DFT results

According to r2SCAN+rVV10 shifted to the HSE06 gap, CsKNbSe2S (C2/m) has a theoretical blueshift of the absorption onset from the bandgap of 0.28 eV, a lowest photon energy with direct absorption coefficient α_dir ≥ 10 μm⁻¹ of 3.41 eV, a direct optical absorption coefficient α at λ = 589 nm of 2.2 per μm and a theoretical maximum power conversion efficiency of a 0.5 μm thick solar cell from direct absorption of 15.8 %. According to r2SCAN+rVV10 shifted to the HSE06 gap, TlRuCl6 (C2/c) has a theoretical blueshift of the absorption onset from the bandgap of 0.02 eV, a lowest photon energy with direct absorption coefficient α_dir ≥ 10 μm⁻¹ of 0.85 eV, a direct optical absorption coefficient α at λ = 589 nm of 25 per μm and a theoretical maximum power conversion efficiency of a 0.5 μm thick solar cell from direct absorption of 20.5 %. According to r2SCAN+U shifted to the HSE06 gap, Mn7SbO8(AsO4) (Imma, No. 74) has a theoretical blueshift of the absorption onset from the bandgap of 1.03 eV, a lowest photon energy with direct absorption coefficient α_dir ≥ 10 μm⁻¹ of 4.69 eV, a direct optical absorption coefficient α at λ = 589 nm of 0.00 per μm and a theoretical maximum power conversion efficiency of a 0.5 μm thick solar cell from direct absorption of 5.2 %. According to r2SCAN shifted to the HSE06 gap, ordered CuI0.5Cl0.5 (I-42d, No. 122) has a theoretical blueshift of the absorption onset from the bandgap of 0.02 eV, a lowest photon energy with direct absorption coefficient α_dir ≥ 10 μm⁻¹ of 4.23 eV, a direct optical absorption coefficient α at λ = 589 nm of 0.00 per μm and a theoretical maximum power conversion efficiency of a 0.5 μm thick solar cell from direct absorption of 11.0 %. At the r2SCAN shifted to the HSE06 gap level, MgSnN2 (Pna21) shows a theoretical blueshift of the absorption onset from the bandgap of 0.06 eV, a lowest photon energy with direct absorption coefficient α_dir ≥ 10 μm⁻¹ of 3.16 eV, a direct optical absorption coefficient α at λ = 589 nm of 0.00 per μm and a theoretical maximum power conversion efficiency of a 0.5 μm thick solar cell from direct absorption of 15.5 %. At the r2SCAN+rVV10 shifted to the HSE06 gap level, K2AgNpCl8 (P2/m, No. 10) shows a theoretical blueshift of the absorption onset from the bandgap of 0.18 eV, a lowest photon energy with direct absorption coefficient α_dir ≥ 10 μm⁻¹ of 1.55 eV, a direct optical absorption coefficient α at λ = 589 nm of 1.9 per μm and a theoretical maximum power conversion efficiency of a 0.5 μm thick solar cell from direct absorption of 24.9 %. According to r2SCAN+rVV10 shifted to the HSE06 gap, KIBr (C2/m) has a theoretical blueshift of the absorption onset from the bandgap of 0.33 eV, a lowest photon energy with direct absorption coefficient α_dir ≥ 10 μm⁻¹ of 3.33 eV, a direct optical absorption coefficient α at λ = 589 nm of 0.00 per μm and a theoretical maximum power conversion efficiency of a 0.5 μm thick solar cell from direct absorption of 2.9 %. At the r2SCAN+U shifted to the HSE06 gap level, ZnNi2O4 (I41/a, No. 88) shows a theoretical blueshift of the absorption onset from the bandgap of 0.42 eV, a lowest photon energy with direct absorption coefficient α_dir ≥ 10 μm⁻¹ of 2.20 eV, a direct optical absorption coefficient α at λ = 589 nm of 0.00 per μm and a theoretical maximum power conversion efficiency of a 0.5 μm thick solar cell from direct absorption of 15.2 %. At the r2SCAN+rVV10 shifted to the HSE06 gap level, ordered Mg0.5Hg0.5Se (I-42d, No. 122) shows a theoretical blueshift of the absorption onset from the bandgap of 0.04 eV, a lowest photon energy with direct absorption coefficient α_dir ≥ 10 μm⁻¹ of 2.81 eV, a direct optical absorption coefficient α at λ = 589 nm of 5.0 per μm and a theoretical maximum power conversion efficiency of a 0.5 μm thick solar cell from direct absorption of 27.4 %. According to r2SCAN shifted to the HSE06 gap with spin–orbit coupling, RbKSr2Bi2 (P4mm, No. 99) has a theoretical blueshift of the absorption onset from the bandgap of 0.38 eV, a lowest photon energy with direct absorption coefficient α_dir ≥ 10 μm⁻¹ of 1.92 eV, a direct optical absorption coefficient α at λ = 589 nm of 14 per μm and a theoretical maximum power conversion efficiency of a 0.5 μm thick solar cell from direct absorption of 20.5 %. At the r2SCAN+rVV10 shifted to the HSE06 gap level, Cs4Au2BiSb (Amm2, No. 38) shows a theoretical blueshift of the absorption onset from the bandgap of 0.22 eV, a lowest photon energy with direct absorption coefficient α_dir ≥ 10 μm⁻¹ of 2.06 eV, a direct optical absorption coefficient α at λ = 589 nm of 15 per μm and a theoretical maximum power conversion efficiency of a 0.5 μm thick solar cell from direct absorption of 22.7 %. At the r2SCAN+U shifted to the HSE06 gap level, Sr2NiRhO6 (P21/c, No. 14) shows a theoretical blueshift of the absorption onset from the bandgap of 0.08 eV, a lowest photon energy with direct absorption coefficient α_dir ≥ 10 μm⁻¹ of 1.49 eV, a direct optical absorption coefficient α at λ = 589 nm of 44 per μm and a theoretical maximum power conversion efficiency of a 0.5 μm thick solar cell from direct absorption of 31.2 %. At the r2SCAN+rVV10 shifted to the HSE06 gap level, Na2LaNdSe4 (P2/m) (remark: 4f levels left out) shows a theoretical blueshift of the absorption onset from the bandgap of 0.60 eV, a lowest photon energy with direct absorption coefficient α_dir ≥ 10 μm⁻¹ of 3.33 eV, a direct optical absorption coefficient α at λ = 589 nm of 0.00 per μm and a theoretical maximum power conversion efficiency of a 0.5 μm thick solar cell from direct absorption of 2.7 %. At the r2SCAN+rVV10 shifted to the HSE06 gap level, Ba4BiSbO (Cmcm) shows a theoretical blueshift of the absorption onset from the bandgap of 0.03 eV, a lowest photon energy with direct absorption coefficient α_dir ≥ 10 μm⁻¹ of 2.00 eV, a direct optical absorption coefficient α at λ = 589 nm of 13 per μm and a theoretical maximum power conversion efficiency of a 0.5 μm thick solar cell from direct absorption of 31.4 %. According to r2SCAN+rVV10 shifted to the HSE06 gap, Pb2HgCl4 (C2/m, No. 12) has a theoretical blueshift of the absorption onset from the bandgap of 0.02 eV, a lowest photon energy with direct absorption coefficient α_dir ≥ 10 μm⁻¹ of 3.32 eV, a direct optical absorption coefficient α at λ = 589 nm of 0.00 per μm and a theoretical maximum power conversion efficiency of a 0.5 μm thick solar cell from direct absorption of 15.1 %. At the r2SCAN+U shifted to the HSE06 gap level, Ra3MnO5 (I4/mcm, No. 140) shows a theoretical blueshift of the absorption onset from the bandgap of 0.03 eV, a lowest photon energy with direct absorption coefficient α_dir ≥ 10 μm⁻¹ of 3.68 eV, a direct optical absorption coefficient α at λ = 589 nm of 0.00 per μm and a theoretical maximum power conversion efficiency of a 0.5 μm thick solar cell from direct absorption of 7.6 %. At the r2SCAN shifted to the HSE06 gap level, Ag6Si2O7 (P2/c) shows a theoretical blueshift of the absorption onset from the bandgap of 0.71 eV, a lowest photon energy with direct absorption coefficient α_dir ≥ 10 μm⁻¹ of 2.88 eV, a direct optical absorption coefficient α at λ = 589 nm of 0.92 per μm and a theoretical maximum power conversion efficiency of a 0.5 μm thick solar cell from direct absorption of 15.3 %. At the r2SCAN shifted to the HSE06 gap level, Tl2Cr2SnS6 (P-31m, No. 162) shows a theoretical blueshift of the absorption onset from the bandgap of 0.70 eV, a lowest photon energy with direct absorption coefficient α_dir ≥ 10 μm⁻¹ of 2.51 eV, a direct optical absorption coefficient α at λ = 589 nm of 5.3 per μm and a theoretical maximum power conversion efficiency of a 0.5 μm thick solar cell from direct absorption of 13.8 %. According to r2SCAN+rVV10 shifted to the HSE06 gap, AgGaTeSe (I212121) has a theoretical blueshift of the absorption onset from the bandgap of 0.09 eV, a lowest photon energy with direct absorption coefficient α_dir ≥ 10 μm⁻¹ of 2.50 eV, a direct optical absorption coefficient α at λ = 589 nm of 5.3 per μm and a theoretical maximum power conversion efficiency of a 0.5 μm thick solar cell from direct absorption of 30.2 %. According to r2SCAN+U shifted to the HSE06 gap, Fe3Pa(BO3)4 (P1, No. 1) has a theoretical blueshift of the absorption onset from the bandgap of 0.08 eV, a lowest photon energy with direct absorption coefficient α_dir ≥ 10 μm⁻¹ of 2.07 eV and a theoretical maximum power conversion efficiency of a 0.5 μm thick solar cell from direct absorption of 27.3 %. At the r2SCAN+rVV10 shifted to the HSE06 gap level, C8H18N10S2 (P-1, No. 2) shows a theoretical blueshift of the absorption onset from the bandgap of 0.01 eV, a lowest photon energy with direct absorption coefficient α_dir ≥ 10 μm⁻¹ of 3.56 eV, a direct optical absorption coefficient α at λ = 589 nm of 0.00 per μm and a theoretical maximum power conversion efficiency of a 0.5 μm thick solar cell from direct absorption of 2.0 %. At the r2SCAN+U shifted to the HSE06 gap level, Mn3CrO6 (R-3, No. 148) shows a theoretical blueshift of the absorption onset from the bandgap of 0.01 eV, a lowest photon energy with direct absorption coefficient α_dir ≥ 10 μm⁻¹ of 2.45 eV, a direct optical absorption coefficient α at λ = 589 nm of 0.87 per μm and a theoretical maximum power conversion efficiency of a 0.5 μm thick solar cell from direct absorption of 20.0 %. According to r2SCAN+rVV10 shifted to the HSE06 gap, Pt2BrCl (R3m) has a theoretical blueshift of the absorption onset from the bandgap of 0.21 eV, a lowest photon energy with direct absorption coefficient α_dir ≥ 10 μm⁻¹ of 2.04 eV, a direct optical absorption coefficient α at λ = 589 nm of 19 per μm and a theoretical maximum power conversion efficiency of a 0.5 μm thick solar cell from direct absorption of 24.4 %. According to r2SCAN+rVV10 shifted to the HSE06 gap, YAlTe2 (Pm, No. 6) has a theoretical blueshift of the absorption onset from the bandgap of 0.13 eV, a lowest photon energy with direct absorption coefficient α_dir ≥ 10 μm⁻¹ of 1.07 eV, a direct optical absorption coefficient α at λ = 589 nm of 52 per μm and a theoretical maximum power conversion efficiency of a 0.5 μm thick solar cell from direct absorption of 4.3 %.